Calculated properties

crystal & case & method & remark & adsorption energy (negative if bound) [eV] \\
\hline
MoHCp(CO)3 adsorbed on Mo(110) precovered with 9.1 CO per nm² & 1.75 nm² cell & optB88-vdW//rev-vdW-DF2 & the same calculation in rev-vdW-DF2 missed its lab check on clean surfaces & -3.98 \\